DFT results

With optB88-vdW//r2SCAN+rVV10, we obtain for the reaction MoOF3* + H2 → MoHOF2* + HF on a-HfO2 (6.7 OH/nm²) bearing O-MoOF3* from O-H* + MoOF4 → O-MoOF3* + HF (1.19 nm² periodic slab model) (remark: not checked against measurements; an unconfirmed saddle; one patch of a glass that a learned potential made; the precursor's own reaction is doubtful) an activation barrier relative to the adsorbed state of 1.02 eV and a transition-state energy referenced to the reactants at infinite separation of 0.92 eV.
With transition-state theory on ωB97M-V//r2SCAN+rVV10, we obtain for SiCl4 adsorbed on dimerized (100) face of Si0.5Ge0.5 (2×1 reconstruction, every dimer atom singly Cl-terminated) (lateral cell area 1.22 nm², under 10 Pa of gas) (remark: not checked against measurements; one random arrangement of the alloy) a log10 of the equilibrium site occupancy (fraction of sites) by the intact molecule at 250 °C, neglecting reactions of -9.3.
With transition-state theory on optB88-vdW//r2SCAN+rVV10, we obtain for the reaction Cl* + Hf(NEtMe)4 → NEtMe* + HfCl(NEtMe)3 (Hf(NEtMe)4 = tetrakis(ethylmethylamido)hafnium) on (0001) face of beta-Si3N4 with a mixed termination of 6.0 Cl and 6.0 NH per square nanometre (lateral cell area 1.50 nm², under 10 Pa of gas) (remark: not checked against measurements) a log10[k_des(product) (s⁻¹)] at 250 °C of 11.4.
With transition-state theory on r2SCAN+rVV10, we obtain for bis(ethylbenzene)molybdenum adsorbed on amorphous Al2O3 slab terminated by 7.2 F per nm² (lateral cell area 2.22 nm², under 10 Pa of gas) (remark: not checked against measurements; a structure isn't fully relaxed; one patch of a glass that a learned potential made; the slab has a lower form) a log10 of the equilibrium site occupancy (fraction of sites) by the intact molecule at 250 °C, neglecting reactions of -2.9.
Calculations on the reaction Ru(C6H6)(chd) → C12H13Ru* + H* (by C-H scission; Ru(C6H6)(chd) = (benzene)(1,3-cyclohexadiene)ruthenium) at a full inhibitor layer of butanethiol (bound by BuSH → C4H9S* + ½ H2; 6.1 per nm²) on clean Cu(111) surface (lateral cell area 1.48 nm², under 10 Pa of gas) with transition-state theory on rev-vdW-DF2//r2SCAN+rVV10 (remark: not checked against measurements; a surface atom is drawn up, over an unknown barrier; from a constrained structure, not a true saddle; the final products' energy is unknown; with estimated vibrations) yield a log10(r_net / s⁻¹) per site at 150 °C, competing reactions neglected of -49.4, a log10(r_net / s⁻¹) per site at 250 °C, competing reactions neglected of -40.1 and a log10(r_net / s⁻¹) per site at 350 °C, competing reactions neglected of -33.7.
With rev-vdW-DF2//r2SCAN+rVV10, we obtain for the reaction Hf(MeCp)2Me2 → HfC7H10* + C6H7* + CH3* (in which further bonds part too; Hf(MeCp)2Me2 = dimethylbis(methylcyclopentadienyl)hafnium) on clean Ru(0001) surface (1.57 nm² periodic slab model) (remark: r2SCAN+rVV10 missed its lab check on barriers; a higher saddle may lie on the way; a lower path may exist; other bonds change too; the saddle may be that of another motion) a transition-state energy referenced to the reactants at infinite separation of -2.35 eV.
Calculations on the reaction Si-H* + Hf(OiPr)4 → Si-OiPr* + HfH(OiPr)3 (Hf(OiPr)4 = tetraisopropoxohafnium) on Si(100)-(2×1), with one H on each dimer atom (2.36 nm² cell) with r2SCAN+rVV10 yield a d_TS(Si–O) of the bond formed in the reaction of 2.07 Å, a d_TS(Hf–H) of the bond formed in the reaction of 2.68 Å, a Si–H separation at the saddle point for the bond that breaks of 1.53 Å, a Hf–O separation at the saddle point for the bond that breaks of 2.08 Å, a lower limit of the transition-state imaginary frequency of 81 cm⁻¹ and a ΔE_ZPE of the transition state with respect to the isolated reactants of 0.04 eV.
With transition-state theory on r2SCAN+rVV10, we obtain for the reaction C9H13O3Si* + H2O → SiPh(OMe)3 + OH* at a full inhibitor layer of trimethoxy(phenyl)silane (bound by SiPh(OMe)3 → SiC9H13O3* + ½ H2; 1.3 per nm²) on bare W(110) (1.48 nm² cell, gas at 10 Pa) (remark: this method missed its lab check on layers' densities and losses; a higher saddle may lie on the way; crowded by its periodic images; some of the layer's molecules broke further as it was packed) a decadic logarithm of the reverse reaction rate constant, k in s⁻¹, at 250 °C of -0.5 and a log10 of the probability of reaction per gas-surface collision at 250 °C of -16.1.
With rev-vdW-DF2//r2SCAN+rVV10, we obtain for the reaction RuO4 → RuO3* + O* at a full inhibitor layer of 2,2,6,6-tetramethyl-3,5-heptanedione (enol) (bound by Hthd → C11H19O2* + ½ H2; 1.7 per nm²), less one molecule per cell, on bare TiN(100) surface (1.78 nm² periodic slab model) (remark: not checked against measurements; its electronic state is in doubt; other bonds change too) a ΔE, separated reactants → adsorbed products of -7.55 eV.
Calculations on trihydrido(trimethylamine)aluminium adsorbed on a-SiO2 with a surface OH coverage of 4.1 per nm² (lateral cell area 1.45 nm², under 10 Pa of gas) with transition-state theory on r2SCAN+rVV10 (remark: not checked against measurements; one patch of a glass that a learned potential made; the slab has a lower form) yield a log10 of the equilibrium site occupancy (fraction of sites) by the intact molecule at 250 °C, neglecting reactions of -2.4.
Calculations on the reaction O-H* + Ru(tmm)(CO)3 → O-Ru(CO)3(tmm·H)* (Ru(tmm)(CO)3 = tricarbonyl(trimethylenemethane)ruthenium) at a full inhibitor layer of pyridine (bound by pyridine → pyridine*; 1.9 per nm²), less one molecule per cell, on disordered RuO2 on Ru(0001) with an OH density of 3.8 nm⁻² (ruthenium native-oxide model) (lateral cell area 1.57 nm², under 10 Pa of gas) with transition-state theory on optB88-vdW//r2SCAN+rVV10 (remark: not checked against measurements; from a constrained structure, not a true saddle; its electronic state is in doubt; one patch of a glass that a learned potential made; other bonds change too; the product can fall back, so it assumes a further step that takes 1 s; the true top may be higher; with estimated vibrations) yield a log10(r_net / s⁻¹) per site at 150 °C, competing reactions neglected of 0.0, a log10(r_net / s⁻¹) per site at 250 °C, competing reactions neglected of -2.4 and a log10(r_net / s⁻¹) per site at 350 °C, competing reactions neglected of -4.3.
With rev-vdW-DF2//r2SCAN+rVV10, we obtain for the reaction HfCpCl3 → Hf(C5H5)Cl2* + Cl* (HfCpCl3 = trichloro(cyclopentadienyl)hafnium) on clean Co(0001) surface (0.84 nm² periodic slab model) (remark: not checked against measurements) a ΔE, separated reactants → adsorbed products of -1.93 eV.
Calculations on bis(ethylcyclopentadienyl)ruthenium adsorbed on a full inhibitor layer of butanethiol (bound by BuSH → C4H9S* + ½ H2; 5.0 per nm²), less one molecule per cell, on Mo(110) with a (2×1) overlayer of 0.5 ML O in threefold hollow sites (1.82 nm² periodic slab model) with optB88-vdW//r2SCAN+rVV10 (remark: not checked against measurements; a better pose may have been missed; the reference layer relaxed to a lower form) yield a molecular E_ads, negative for exothermic adsorption of -0.85 eV.
Calculations on H2 adsorbed on a full inhibitor layer of trimethoxy(propyl)silane (bound by Si(nPr)(OMe)3 → SiC5H13O2* + CH3O*; 1.3 per nm²) on clean C54-TiSi2(001) (1.57 nm² periodic slab model) with optB88-vdW//r2SCAN+rVV10 (remark: r2SCAN+rVV10 missed its lab check on layers' densities and losses; the slab has a lower form) yield a molecular E_ads, negative for exothermic adsorption of -0.35 eV.
With r2SCAN+rVV10, we obtain for the reaction [C4H9O3P]H* + Ru(EtCp)2 → [C4H9O3P]Ru(EtCp)* + EtCpH (Ru(EtCp)2 = bis(ethylcyclopentadienyl)ruthenium) at a full inhibitor layer of butylphosphonic acid (bound by BuPO3H2 + OH* → PC4H10O3* + H2O; 1.4 per nm²) on native oxide of tungsten, modeled as amorphous WO3 with 4.1 OH per nm² (1.46 nm² periodic slab model) (remark: not checked against measurements; an electron may have moved between the precursor and the surface; may be too low, as electrons probably enter the slab's coarsely sampled conduction band; one patch of a glass that a learned potential made) a transition-state energy referenced to the reactants at infinite separation of 1.55 eV.
Calculations on the reaction Ru(EtCp)* + H2 → RuH(EtCp)* + H* (with that H on an atom that held the fragment) on Cu2O(100) with 5.6 bridging OH per nm² (a model of copper's native oxide), carrying the product of O-H* + Ru(EtCp)(dmpd) → O-Ru(EtCp)* + Hdmpd (lateral cell area 1.43 nm², under 10 Pa of gas) with transition-state theory on HSE06-D3(BJ)//r2SCAN+rVV10 (remark: not checked against measurements; its electronic state is in doubt; the precursor's own reaction is doubtful; the product can fall back, so it assumes a further step that takes 1 s) yield a log10(r_net / s⁻¹) per site at 150 °C, competing reactions neglected of -8.3, a log10(r_net / s⁻¹) per site at 250 °C, competing reactions neglected of -8.7, a log10(r_net / s⁻¹) per site at 350 °C, competing reactions neglected of -8.9 and a log10(r_net / s⁻¹) per site at 450 °C, competing reactions neglected of -9.1.
With transition-state theory on r2SCAN+rVV10, we obtain for the reaction Hf(NMe2)4 → C8H23HfN4* + H* (by C-H scission; Hf(NMe2)4 = tetrakis(dimethylamido)hafnium) at a full inhibitor layer of butanal (bound by butanal → C4H7O* + ½ H2; 5.4 per nm²), less one molecule per cell, on bare Pt(111) (1.67 nm² cell, gas at 10 Pa) (remark: not checked against measurements; a product has no bond to the surface, and might desorb; the reference layer relaxed to a lower form; with estimated vibrations) a decadic logarithm of the reverse reaction rate constant, k in s⁻¹, at 250 °C of 7.8.